Relaxed structures from a DFT study of Bi on Si's site next to interstitial Si in Si (Fd-3m)

They can include metastable forms and reference structures, such as a clean host or a free molecule. Learned potentials proposed many of the starting structures, and made any amorphous part.

A periodic cell (BiSi256, net moment 1 μB), relaxed in HSE06:
257
Lattice="-10.8781 10.8781 10.8781 10.8781 -10.8781 10.8781 10.8781 10.8781 -10.8781" pbc="T T T"
Si 10.869 10.883 -10.849
Si 9.51 9.517 -9.502
Si 12.207 9.488 -6.801
Si 9.505 12.243 -6.797
Si 8.138 13.612 -5.453
Si 8.144 8.137 -5.443
Si 13.59 8.148 -5.447
Si 5.438 10.881 -5.439
Si 10.867 10.871 -5.447
Si 14.962 4.083 -4.082
Si 6.775 6.759 -4.115
Si 12.225 6.794 -4.087
Si 9.513 9.506 -4.087
Si 6.801 12.243 -4.082
Si 4.081 14.967 -4.074
Si 4.07 4.08 -4.03
Si 5.405 8.135 -2.769
Si 5.434 2.715 -2.684
Si 16.321 2.726 -2.719
Si 2.71 5.448 -2.687
Si 8.143 5.424 -2.742
Si 13.596 5.445 -2.729
Si 10.883 8.164 -2.719
Si 2.724 10.877 -2.722
Si 8.164 10.877 -2.729
Si 5.445 13.602 -2.719
Si 2.725 16.282 -2.666
Si 14.958 1.364 -1.361
Si 12.231 4.03 -1.435
Si 9.507 6.788 -1.396
Si 1.362 9.521 -1.359
Si 6.749 9.512 -1.435
Si 4.083 12.239 -1.361
Si 4.08 1.361 -1.315
Si 9.526 1.358 -1.348
Si 20.35 1.366 -1.29
Si 1.356 4.136 -1.275
Si 6.801 4.082 -1.347
Si 4.077 6.807 -1.348
Si 1.358 14.932 -1.328
Si 4.085 17.631 -1.29
Si 10.879 5.375 -0.098
Si 8.094 8.16 -0.098
Si 5.448 -0.003 0.032
Si 10.888 0.001 0.008
Si 16.299 0.005 0.018
Si 2.716 2.729 0.032
Si 8.164 2.722 0.009
Si 13.59 2.728 -0.015
Si 19 2.734 0.043
Si 5.441 5.445 0.009
Si 2.72 8.169 0.008
Si 5.447 10.871 -0.015
Si 2.724 13.58 0.018
Si 0.002 16.315 0.018
Si 5.453 16.281 0.043
Si 2.723 19.028 0.029
Si -0.011 5.481 0.05
Si 12.22 6.726 1.244
Si 9.445 9.501 1.244
Si 4.084 -1.367 1.38
Si 9.549 -1.361 1.386
Si 14.95 -1.364 1.366
Si 1.352 1.365 1.38
Si 6.807 1.362 1.375
Si 12.248 1.366 1.357
Si 17.647 1.368 1.386
Si -1.378 4.099 1.38
Si 4.081 4.089 1.375
Si 9.531 4.087 1.353
Si 14.937 4.105 1.353
Si 1.357 6.831 1.386
Si 6.806 6.812 1.353
Si 4.085 9.529 1.357
Si 1.355 12.232 1.366
Si 6.824 12.218 1.353
Si 4.087 14.929 1.386
Si -1.361 14.954 1.362
Si 1.358 17.669 1.376
Si 10.557 7.838 2.467
Si 16.311 -2.725 2.723
Si 2.696 -0.023 2.728
Si 8.171 -0.001 2.726
Si 13.603 0.003 2.719
Si 19.022 0.003 2.728
Si -0.013 2.73 2.729
Si 5.418 2.7 2.725
Si 10.887 2.726 2.713
Si 16.29 2.741 2.723
Si 8.126 5.407 2.719
Si 2.718 5.452 2.726
Si 13.568 5.468 2.711
Si -0.013 8.18 2.726
Si 5.445 8.168 2.713
Si 8.187 10.849 2.711
Si 2.722 10.884 2.719
Si -0.006 13.592 2.723
Si 5.46 13.571 2.723
Si 2.722 16.303 2.728
Si -0.042 18.995 2.728
Si 6.809 -1.365 4.078
Si 12.252 -1.365 4.068
Si 17.67 -1.366 4.084
Si 4.059 1.34 4.077
Si 9.532 1.364 4.074
Si 14.958 1.365 4.081
Si 1.354 4.09 4.078
Si 6.774 4.055 4.072
Si 12.245 4.083 4.076
Si 9.444 6.725 4.145
Si -1.374 6.816 4.081
Si 4.083 6.813 4.074
Si -4.084 9.541 4.095
Si 1.354 9.533 4.068
Si 6.802 9.526 4.076
Si -1.374 12.23 4.071
Si 4.084 12.239 4.081
Si 1.353 14.951 4.084
Si -1.422 17.615 4.07
Si 4.083 17.664 4.081
Si 8.172 -2.728 5.428
Si 13.591 -2.728 5.429
Si 5.442 -0.004 5.428
Si 10.903 0.001 5.419
Si 2.715 2.723 5.428
Si 8.169 2.725 5.425
Si 13.608 2.728 5.438
Si 5.444 5.45 5.425
Si -0.01 5.453 5.428
Si 2.72 8.184 5.419
Si -0.01 10.873 5.429
Si 5.447 10.889 5.438
Si -2.776 13.562 5.412
Si 2.721 13.598 5.44
Si -0.022 16.304 5.435
Si 5.452 16.297 5.425
Si 10.893 -5.443 5.453
Si 10.898 5.428 5.457
Si -2.724 8.174 5.453
Si 8.147 8.179 5.457
Si -5.416 10.784 5.589
Si 9.52 -6.797 6.814
Si 6.804 -4.091 6.777
Si 12.243 -4.079 6.81
Si 4.077 -1.362 6.78
Si 9.552 -1.366 6.763
Si 14.94 -1.362 6.777
Si 1.357 1.358 6.78
Si 6.811 1.363 6.773
Si 12.257 1.36 6.785
Si -1.372 4.085 6.777
Si 4.082 4.092 6.773
Si 9.527 4.075 6.8
Si -4.078 6.801 6.814
Si 1.353 6.833 6.763
Si 6.794 6.808 6.8
Si -1.36 9.524 6.81
Si 4.079 9.538 6.785
Si -4.079 12.229 6.848
Si 1.356 12.221 6.777
Si 6.808 12.24 6.804
Si -1.4 14.934 6.764
Si 12.222 6.754 6.888
Si 9.473 9.503 6.888
Si -6.675 9.428 7.027
Si 5.441 -2.735 8.116
Si 2.727 0.008 8.136
Si 8.202 0.001 8.097
Si -0.016 2.722 8.116
Si 5.455 2.736 8.121
Si 10.905 2.716 8.141
Si 2.72 5.483 8.097
Si 8.17 5.452 8.145
Si 5.434 8.186 8.141
Si -0.025 13.564 8.109
Si 8.152 -5.434 8.158
Si 10.882 -2.716 8.16
Si -2.715 5.434 8.158
Si 0.002 8.163 8.16
Si 10.876 8.157 8.21
Si -8.158 10.88 8.21
Si -2.711 10.869 8.191
Si 2.718 10.883 8.156
Si 8.122 10.884 8.212
Si 10.804 -8.062 8.327
Si -5.343 8.085 8.327
Si 6.86 -1.388 9.409
Si 1.331 4.141 9.409
Si 6.791 -6.788 9.527
Si 4.077 -4.054 9.511
Si 9.519 -4.078 9.52
Si 1.378 -1.341 9.511
Si -1.335 1.358 9.511
Si 4.1 1.381 9.472
Si 9.554 1.35 9.473
Si -4.069 4.073 9.527
Si 6.811 4.092 9.488
Si -1.359 6.801 9.52
Si 4.069 6.835 9.473
Si 9.511 6.792 9.543
Si 1.362 9.521 9.519
Si -9.518 9.52 9.559
Si -4.024 9.515 9.603
Si 6.772 9.517 9.55
Si 5.559 0.005 10.727
Si 2.724 2.841 10.727
Si 8.229 2.744 10.804
Si 5.463 5.51 10.804
Si 5.426 -5.418 10.874
Si 8.153 -2.713 10.861
Si 2.761 -2.646 10.897
Si 0.073 0.043 10.897
Si 10.877 0 10.875
Si -2.699 2.707 10.874
Si 0.006 5.435 10.861
Si -2.678 8.148 10.928
Si 2.719 8.158 10.875
Si 8.156 8.161 10.896
Si 6.888 1.361 12.096
Si 4.08 4.169 12.096
Si 6.776 -4.049 12.235
Si 9.505 -1.354 12.23
Si 4.216 -1.211 12.201
Si 1.508 1.497 12.201
Si -1.33 4.058 12.235
Si 1.365 6.786 12.23
Si 6.794 6.798 12.24
Si -4.061 6.781 12.258
Si 3.625 0.906 13.271
Si 5.34 2.621 13.293
Bi 1.473 -1.246 13.526
Si 8.134 -5.411 13.602
Si 5.432 -2.663 13.6
Si 8.142 0.016 13.577
Si 0.056 2.714 13.6
Si 8.066 5.347 13.598
Si -2.693 5.415 13.602
Si 2.735 5.423 13.577
Si -5.429 8.146 13.607
Si 0.02 8.146 13.604
Si 4.051 -4.029 14.947
Si -1.31 1.332 14.947
Si 6.638 3.919 14.899
Si 4.07 6.785 14.949
Si 6.774 -6.776 14.957
Si -4.057 4.055 14.957
Si 1.382 4.076 14.973
Si -1.343 6.785 14.959
Si 3.513 0.794 15.555
Si 1.889 -0.83 15.981
Si 5.418 -5.407 16.314
Si -2.688 2.699 16.314
Si 5.403 5.383 16.29
Si 2.625 2.744 16.467
Si 2.852 -2.818 16.577
Si -0.099 0.133 16.577
Si 1.269 1.484 17.905

A periodic cell (BiSi256, charge -1), relaxed in HSE06:
257
Lattice="-10.8781 10.8781 10.8781 10.8781 -10.8781 10.8781 10.8781 10.8781 -10.8781" pbc="T T T"
Si 10.868 10.884 -10.846
Si 9.507 9.517 -9.5
Si 12.208 9.488 -6.8
Si 9.503 12.244 -6.795
Si 8.134 13.615 -5.454
Si 8.143 8.137 -5.445
Si 13.591 8.146 -5.446
Si 10.866 10.872 -5.446
Si 6.774 6.758 -4.113
Si 12.223 6.792 -4.088
Si 9.511 9.504 -4.088
Si 6.796 12.242 -4.087
Si 4.082 14.967 -4.071
Si 4.069 4.079 -4.026
Si 5.404 8.137 -2.77
Si 5.435 2.716 -2.679
Si 16.32 2.725 -2.718
Si 2.709 5.449 -2.683
Si 8.146 5.426 -2.74
Si 13.598 5.439 -2.738
Si 10.884 8.165 -2.72
Si 2.724 10.877 -2.721
Si 8.158 10.879 -2.738
Si 5.445 13.601 -2.718
Si 2.725 16.28 -2.661
Si 14.955 1.366 -1.358
Si 12.231 4.032 -1.438
Si 9.509 6.79 -1.394
Si 1.361 9.521 -1.358
Si 6.751 9.511 -1.438
Si 4.085 12.236 -1.358
Si 4.081 1.362 -1.309
Si 9.527 1.358 -1.347
Si 20.348 1.369 -1.287
Si 1.354 4.14 -1.269
Si 6.803 4.084 -1.345
Si 4.078 6.808 -1.347
Si 1.359 14.929 -1.325
Si 4.088 17.629 -1.287
Si 10.891 5.384 -0.097
Si 8.104 8.172 -0.098
Si 5.452 -0.002 0.036
Si 10.89 0.001 0.009
Si 16.296 0.006 0.02
Si 2.717 2.733 0.036
Si 8.169 2.726 0.01
Si 13.589 2.734 -0.014
Si 18.996 2.737 0.045
Si 5.445 5.45 0.01
Si 2.721 8.17 0.009
Si 5.453 10.87 -0.014
Si 2.725 13.577 0.02
Si 0 16.311 0.02
Si 5.456 16.277 0.045
Si 2.724 19.026 0.032
Si -0.013 5.486 0.054
Si 9.538 4.095 1.35
Si 12.222 6.746 1.25
Si 6.814 6.819 1.35
Si 9.465 9.503 1.25
Si 4.086 -1.368 1.382
Si 9.553 -1.363 1.389
Si 14.947 -1.365 1.367
Si 1.351 1.367 1.382
Si 6.812 1.364 1.376
Si 12.247 1.369 1.357
Si 17.643 1.371 1.388
Si -1.383 4.103 1.383
Si 4.084 4.093 1.376
Si 14.932 4.115 1.356
Si 1.356 6.834 1.389
Si 4.088 9.528 1.357
Si 1.354 12.228 1.367
Si 6.834 12.212 1.356
Si 4.091 14.924 1.388
Si 1.358 17.666 1.378
Si 10.573 7.854 2.47
Si 2.697 -0.022 2.729
Si 8.174 -0.001 2.727
Si 13.599 0.004 2.718
Si 19.019 0.004 2.729
Si -0.016 2.733 2.73
Si 5.422 2.703 2.725
Si 10.888 2.731 2.714
Si 16.285 2.747 2.723
Si 8.133 5.414 2.718
Si 2.718 5.455 2.727
Si 13.565 5.483 2.713
Si -0.017 8.183 2.726
Si 5.45 8.168 2.714
Si 8.202 10.846 2.713
Si 2.723 10.88 2.718
Si -0.009 13.588 2.724
Si 5.466 13.566 2.723
Si 2.723 16.3 2.729
Si -0.041 18.996 2.729
Si 6.811 -1.365 4.079
Si 12.251 -1.366 4.069
Si 17.666 -1.367 4.083
Si 4.062 1.343 4.077
Si 9.534 1.367 4.075
Si 14.953 1.368 4.079
Si 1.354 4.092 4.079
Si 6.779 4.06 4.07
Si 12.246 4.091 4.076
Si 9.454 6.735 4.137
Si -1.379 6.819 4.081
Si 4.086 6.815 4.075
Si -4.094 9.541 4.096
Si 1.353 9.532 4.069
Si 6.81 9.527 4.076
Si -1.378 12.227 4.072
Si 4.087 12.234 4.079
Si 1.352 14.947 4.083
Si -1.422 17.615 4.068
Si 4.085 17.662 4.083
Si 8.176 -2.731 5.426
Si 13.59 -2.73 5.429
Si 5.443 -0.004 5.427
Si 10.903 0.001 5.419
Si 16.311 0.003 5.435
Si 2.715 2.724 5.427
Si 8.169 2.727 5.426
Si 13.607 2.731 5.438
Si -0.012 5.457 5.426
Si 5.446 5.45 5.426
Si 2.72 8.184 5.419
Si -0.011 10.871 5.429
Si 5.451 10.888 5.438
Si -2.777 13.561 5.415
Si 2.723 13.591 5.435
Si -0.022 16.302 5.433
Si 5.456 16.293 5.424
Si 10.895 -5.449 5.453
Si 10.899 5.434 5.458
Si -2.73 8.176 5.453
Si 8.154 8.18 5.458
Si -5.418 10.781 5.6
Si 9.518 -6.798 6.818
Si 6.805 -4.091 6.776
Si 12.241 -4.08 6.811
Si 4.077 -1.361 6.78
Si 9.55 -1.365 6.764
Si 14.938 -1.363 6.775
Si 1.359 1.358 6.781
Si 6.81 1.365 6.774
Si 12.258 1.361 6.785
Si -1.371 4.086 6.776
Si 4.084 4.091 6.774
Si 9.529 4.078 6.8
Si -4.078 6.799 6.818
Si 1.354 6.831 6.764
Si 6.797 6.81 6.8
Si -1.361 9.522 6.811
Si 4.08 9.539 6.785
Si 1.356 12.219 6.776
Si 6.809 12.241 6.807
Si -1.401 14.933 6.765
Si 4.083 14.955 6.791
Si 12.223 6.754 6.897
Si 9.474 9.504 6.897
Si -4.08 12.228 6.853
Si -6.673 9.427 7.044
Si 5.442 -2.736 8.113
Si 2.727 0.007 8.137
Si 8.197 -0.002 8.098
Si -0.016 2.723 8.113
Si 5.449 2.73 8.127
Si 10.905 2.715 8.141
Si 8.169 5.45 8.148
Si 2.718 5.478 8.098
Si 5.434 8.186 8.141
Si -0.022 13.563 8.109
Si 8.152 -5.434 8.159
Si 10.88 -2.717 8.161
Si -2.714 5.432 8.159
Si 0.002 8.161 8.161
Si 10.874 8.155 8.217
Si -8.156 10.881 8.219
Si -2.71 10.868 8.195
Si 2.718 10.883 8.157
Si 8.121 10.884 8.217
Si 10.803 -8.057 8.335
Si -5.338 8.084 8.335
Si 6.849 -1.383 9.413
Si 1.336 4.13 9.413
Si 6.787 -6.784 9.529
Si 4.069 -4.054 9.496
Si 9.515 -4.074 9.523
Si 1.376 -1.343 9.506
Si -1.335 1.35 9.496
Si 9.552 1.35 9.471
Si 4.097 1.377 9.479
Si -4.065 4.068 9.529
Si 6.809 4.09 9.488
Si -1.355 6.796 9.523
Si 4.069 6.833 9.471
Si 9.51 6.79 9.547
Si 1.362 9.52 9.52
Si -9.518 9.519 9.564
Si -4.019 9.513 9.609
Si 6.77 9.518 9.553
Si 5.535 -0.013 10.744
Si 2.707 2.817 10.743
Si 8.222 2.737 10.805
Si 5.456 5.504 10.804
Si 5.419 -5.41 10.87
Si 8.145 -2.71 10.861
Si 2.767 -2.646 10.89
Si 0.074 0.048 10.891
Si 10.874 0 10.875
Si -2.691 2.7 10.87
Si 0.009 5.426 10.861
Si -2.673 8.146 10.933
Si 2.719 8.155 10.875
Si 8.152 8.159 10.899
Si 6.876 1.356 12.095
Si 4.075 4.158 12.094
Si 6.764 -4.039 12.238
Si 9.498 -1.352 12.231
Si 4.169 -1.208 12.237
Si 1.512 1.452 12.236
Si -1.32 4.045 12.238
Si 9.513 4.07 12.239
Si 1.367 6.779 12.231
Si 6.789 6.794 12.239
Si -4.056 6.776 12.261
Si 3.647 0.929 13.296
Si 5.348 2.629 13.3
Bi 1.488 -1.227 13.538
Si 8.125 -5.405 13.601
Si 5.414 -2.657 13.603
Si 8.132 0.016 13.578
Si 0.062 2.695 13.603
Si 8.067 5.347 13.598
Si -2.686 5.406 13.601
Si 2.735 5.413 13.578
Si -5.426 8.143 13.608
Si 0.024 8.142 13.604
Si 5.43 8.15 13.602
Si 6.641 3.922 14.901
Si 4.068 6.781 14.95
Si 6.768 -6.77 14.959
Si 4.039 -4.016 14.955
Si -1.296 1.319 14.954
Si -4.051 4.049 14.959
Si 1.382 4.065 14.974
Si -1.34 6.78 14.959
Si 3.512 0.793 15.569
Si 1.886 -0.834 15.986
Si 5.41 -5.4 16.316
Si -2.681 2.69 16.316
Si 5.402 5.382 16.293
Si 2.622 2.741 16.479
Si 2.851 -2.811 16.596
Si -0.091 0.131 16.595
Si 1.268 1.485 17.923

A periodic cell (BiSi256, charge +1), relaxed in DD-r2SCAN (8.5% exact exchange):
257
Lattice="-10.8755 10.8755 10.8755 10.8755 -10.8755 10.8755 10.8755 10.8755 -10.8755" pbc="T T T"
Si 9.518 9.518 -9.515
Si 10.887 8.169 -8.159
Si 8.157 10.875 -8.157
Si 9.537 6.819 -6.795
Si 14.952 6.796 -6.798
Si 6.803 14.944 -6.801
Si 10.881 5.441 -5.441
Si 16.31 5.438 -5.438
Si 5.436 5.456 -5.438
Si 8.153 8.16 -5.444
Si 10.874 10.875 -5.44
Si 8.158 13.59 -5.439
Si 5.449 16.288 -5.425
Si 9.528 4.087 -4.073
Si 6.8 6.804 -4.073
Si 12.237 6.796 -4.083
Si 9.506 9.519 -4.088
Si 6.776 12.237 -4.098
Si 4.073 14.944 -4.071
Si 4.099 4.133 -4.019
Si 8.121 10.873 -2.753
Si 5.445 2.721 -2.694
Si 8.157 5.438 -2.717
Si 13.59 5.412 -2.744
Si 2.712 5.472 -2.682
Si 5.43 8.16 -2.721
Si 10.863 8.153 -2.736
Si 2.717 10.875 -2.717
Si 5.435 13.59 -2.716
Si 2.721 16.298 -2.704
Si 12.238 4.07 -1.365
Si 17.669 4.072 -1.361
Si 9.514 6.798 -1.359
Si 14.948 6.763 -1.398
Si 1.359 9.518 -1.356
Si 6.786 9.519 -1.368
Si 12.203 9.527 -1.38
Si 4.075 12.233 -1.357
Si 9.455 12.253 -1.419
Si 1.358 14.943 -1.352
Si 6.788 14.959 -1.359
Si 1.356 20.389 -1.354
Si 4.083 1.362 -1.343
Si 9.549 1.363 -1.325
Si 20.372 1.355 -1.342
Si 1.357 4.083 -1.347
Si 6.801 4.087 -1.346
Si 4.079 6.819 -1.337
Si 4.073 17.663 -1.345
Si 13.544 8.11 -0.055
Si 10.805 10.911 -0.068
Si -0.001 0.002 0.002
Si 5.442 -0.005 0.008
Si 10.894 -0.002 0.021
Si 2.716 2.721 0.007
Si 8.156 2.714 0.006
Si 13.595 2.713 -0.003
Si 19.02 2.718 0.009
Si -0.004 5.442 0.007
Si 5.433 5.441 0.007
Si 10.865 5.416 -0.008
Si 16.308 5.431 -0.01
Si 2.715 8.169 0.013
Si 8.138 8.153 -0.01
Si 0.001 10.878 0
Si 5.434 10.875 0
Si 2.719 13.589 0.006
Si 8.144 13.599 -0.007
Si 0.006 16.317 -0.002
Si 5.433 16.31 0.007
Si 9.494 9.527 1.329
Si 4.078 -1.362 1.362
Si 9.519 -1.358 1.364
Si 14.953 -1.358 1.358
Si 1.361 1.356 1.362
Si 6.796 1.358 1.365
Si 12.244 1.36 1.37
Si 17.668 1.355 1.364
Si -1.353 4.068 1.36
Si 4.076 4.079 1.363
Si 9.509 4.07 1.364
Si 14.959 4.069 1.352
Si 1.36 6.799 1.363
Si 6.791 6.796 1.363
Si 12.228 6.76 1.354
Si -1.356 9.513 1.357
Si 4.078 9.521 1.366
Si 1.36 12.231 1.363
Si 6.791 12.238 1.355
Si -1.349 14.959 1.358
Si 4.075 14.951 1.363
Si 1.361 17.674 1.361
Si 5.436 -2.72 2.72
Si 10.874 -2.717 2.722
Si 16.314 -2.713 2.715
Si 2.72 -0.002 2.719
Si 8.155 -0.002 2.722
Si 13.596 -0.001 2.722
Si 0.004 2.713 2.72
Si 5.427 2.71 2.72
Si 10.871 2.713 2.722
Si 16.311 2.714 2.719
Si -2.706 5.422 2.722
Si 2.717 5.438 2.721
Si 8.13 5.413 2.716
Si 13.588 5.407 2.714
Si 10.819 8.11 2.67
Si 0.002 8.157 2.72
Si 5.434 8.155 2.72
Si -2.701 10.874 2.729
Si 2.718 10.874 2.722
Si 8.143 10.869 2.709
Si 0.006 13.596 2.718
Si 5.435 13.594 2.719
Si -2.684 16.348 2.713
Si 2.719 16.313 2.719
Si 9.492 -4.057 4.074
Si 14.954 -4.063 4.08
Si 1.364 -1.355 4.08
Si 6.787 -1.353 4.078
Si 12.232 -1.358 4.079
Si 17.67 -1.356 4.076
Si -1.359 1.357 4.077
Si 4.071 1.357 4.079
Si 9.512 1.356 4.08
Si 14.948 1.36 4.074
Si 1.361 4.075 4.077
Si 6.781 4.063 4.08
Si 12.226 4.069 4.085
Si 14.956 6.744 4.082
Si -1.347 6.787 4.075
Si 4.076 6.796 4.079
Si 9.476 6.764 4.074
Si -4.035 9.501 4.099
Si 1.361 9.514 4.08
Si 6.792 9.514 4.077
Si -1.345 12.237 4.084
Si 4.077 12.233 4.073
Si 9.492 12.24 4.07
Si -4.021 15.008 4.101
Si 1.362 14.954 4.078
Si 6.792 14.956 4.077
Si 12.092 9.393 4.157
Si 10.837 -5.397 5.449
Si 2.719 -2.72 5.436
Si 8.141 -2.707 5.438
Si 13.589 -2.713 5.44
Si 5.43 0.002 5.438
Si 10.872 -0.001 5.439
Si 16.301 0 5.427
Si 2.717 2.718 5.437
Si 8.152 2.715 5.437
Si 13.593 2.714 5.438
Si 0.006 5.434 5.435
Si 5.436 5.438 5.436
Si 10.864 5.431 5.434
Si 2.719 8.155 5.438
Si 8.151 8.152 5.431
Si 0.007 10.871 5.443
Si 5.436 10.878 5.432
Si -2.695 13.597 5.447
Si 2.719 13.586 5.429
Si 8.147 13.599 5.441
Si -2.689 8.137 5.452
Si 13.621 8.115 5.478
Si -5.274 10.818 5.603
Si 9.505 -6.793 6.8
Si 6.794 -4.077 6.795
Si 12.232 -4.068 6.802
Si 4.076 -1.362 6.794
Si 9.511 -1.36 6.797
Si 14.95 -1.356 6.796
Si 1.353 1.363 6.793
Si 6.794 1.356 6.796
Si 12.237 1.355 6.794
Si -1.361 4.083 6.79
Si 4.075 4.08 6.793
Si 9.513 4.072 6.795
Si -4.076 6.792 6.801
Si 1.36 6.796 6.796
Si 6.794 6.799 6.795
Si 12.215 6.766 6.826
Si -6.778 9.501 6.842
Si -1.345 9.514 6.81
Si 4.076 9.522 6.788
Si 9.513 9.506 6.796
Si 1.363 12.233 6.797
Si 6.794 12.232 6.796
Si 4.079 14.938 6.782
Si -3.99 12.259 6.887
Si 2.707 -0.006 8.145
Si -0.009 2.723 8.145
Si 5.439 2.724 8.148
Si 10.883 2.718 8.146
Si 8.159 5.441 8.149
Si 5.437 8.168 8.143
Si 10.842 -8.144 8.192
Si 8.148 -5.435 8.161
Si 5.43 -2.724 8.152
Si 10.873 -2.713 8.16
Si 8.152 -0.001 8.156
Si -2.717 5.434 8.16
Si 2.717 5.437 8.153
Si -5.425 8.137 8.188
Si 0.009 8.151 8.165
Si 10.872 8.155 8.163
Si -8.148 10.875 8.176
Si -2.665 10.868 8.212
Si 2.72 10.873 8.156
Si 8.155 10.875 8.154
Si 0.005 13.59 8.157
Si 5.436 13.59 8.154
Si 9.517 -4.079 9.513
Si 6.795 -1.369 9.514
Si 4.068 1.364 9.494
Si 9.532 1.355 9.498
Si 1.353 4.079 9.511
Si 6.798 4.083 9.506
Si -1.359 6.795 9.518
Si 4.072 6.819 9.493
Si 9.512 6.797 9.519
Si -4.067 9.514 9.532
Si 1.363 9.517 9.52
Si 6.796 9.515 9.513
Si 4.079 12.231 9.514
Si 8.19 2.732 10.843
Si 5.447 5.478 10.839
Si 8.161 -2.72 10.874
Si 5.45 0.037 10.854
Si 2.73 2.726 10.862
Si 0 5.435 10.877
Si -8.157 8.157 10.879
Si -2.713 8.152 10.886
Si 2.72 8.159 10.876
Si 8.159 8.163 10.875
Si 5.438 10.875 10.873
Si 4.156 -1.482 12.094
Si 6.825 -4.11 12.216
Si 1.289 1.41 12.167
Si 6.858 1.358 12.199
Si -1.367 4.079 12.23
Si 4.072 4.139 12.183
Si -4.081 6.796 12.237
Si 1.356 6.801 12.233
Si 6.801 6.808 12.234
Si 1.881 -0.773 12.758
Si 5.62 2.911 13.421
Si 5.476 -2.761 13.623
Si -0.016 2.726 13.608
Si -2.725 5.437 13.594
Si 2.721 5.454 13.599
Si 3.587 -1.066 14.464
Bi 4.068 1.465 14.945
Si 1.305 4.139 14.949
Si -0.023 0.037 16.327
Si 2.544 2.911 16.497
Si 1.322 1.358 17.735
